Simulation summary

## La2YPt4Ga3 (C222), neutral Y-on-La antisite, 30-atom cell
rev-vdW-DF2 results
mean density of states in a window of roughly ±0.4 eV centred on EF: 0.617 states/eV per atom

## Au3Pt (Pmm2), neutral Au vacancy (site 3 of 3), cell size N_atoms = 32
r2SCAN meta-GGA results
mean density of states in a window of roughly ±0.4 eV centred on EF: 0.422 states/eV per atom

## Rh9Sc2Ta (P4/mmm)
r²SCAN+SOC results
mean density of states in a window of roughly ±0.4 eV centred on EF: 0.839 states/eV per atom

## ScHf3Te8 (C2/m)
r²SCAN+rVV10 results
mean density of states in a window of roughly ±0.4 eV centred on EF: 0.250 states/eV per atom

## CuGa2PtSr (P4/nmm), substitutional Zn on the Ga site (5-fold site), 25% Zn doping
vdW-DF3-opt1 results
mean density of states in a window of roughly ±0.4 eV centred on EF: 0.453 states/eV per atom

## CrAg8 (I4/mmm), neutral Ag vacancy (next to 11 Ag and 1 Cr), 27-atom cell
r2SCAN meta-GGA results
mean density of states in a window of roughly ±0.4 eV centred on EF: 0.283 states/eV per atom
net spin magnetic moment per cell: 13.69 Bohr magnetons
maximum local spin moment: 4.159 Bohr magnetons

## BaCu2Sb2 (P4/nmm), neutral Sb vacancy (4-fold site), cell size N_atoms = 30
r2SCAN meta-GGA results
mean density of states in a window of roughly ±0.4 eV centred on EF: 0.305 states/eV per atom

## Sc2Ge3S3Te3 (R3m), P substituting for S (site 3 of 3), 11.1% P
SOGGA results
mean density of states in a window of roughly ±0.4 eV centred on EF: 0.268 states/eV per atom

## Mn4SiV3 (R-3m)
BEEF-vdW results
mean density of states in a window of roughly ±0.4 eV centred on EF: 0.598 states/eV per atom
spin polarisation near the Fermi level: -40.31 %
maximum local spin moment: 0.701 Bohr magnetons

## IrPtSi2Zr2 (Pmn21), neutral Zr on the Ir site, cell size N_atoms = 24
DFT (PBEsol) results
mean density of states in a window of roughly ±0.4 eV centred on EF: 0.498 states/eV per atom

## Co4Cu4Ru (I4/mmm)
HSE06 hybrid DFT results
mean density of states in a window of roughly ±0.4 eV centred on EF: 0.315 states/eV per atom
spin polarisation near the Fermi level: -38.12 %
maximum local spin moment: 2.223 Bohr magnetons

## NbWAl6 (C2/m), neutral Al vacancy (next to 8 Al, 3 Nb and 1 W), 24-atom cell
optB88-vdW results
mean density of states in a window of roughly ±0.4 eV centred on EF: 0.257 states/eV per atom

## Cu3Ni3S8 (R-3m), substitutional Au on the Cu site (6-fold site), 1 out of 6
r2SCAN meta-GGA results
mean density of states in a window of roughly ±0.4 eV centred on EF: 0.615 states/eV per atom

## Y3CuO (Cmcm), (100) surface, 5.3 Å film
HSE06 hybrid DFT results
mean density of states in a window of roughly ±0.4 eV centred on EF: 0.722 states/eV per atom

## AlMg14Zr (Amm2), substitutional Pb on the Mg site (site 5 of 7), 1 out of 28
DFT (PBEsol) results
mean density of states in a window of roughly ±0.4 eV centred on EF: 0.483 states/eV per atom

## C2InMgZr4 (P-6m2), substitutional Si on the In site, 1 out of 4
HISS results
mean density of states in a window of roughly ±0.4 eV centred on EF: 0.360 states/eV per atom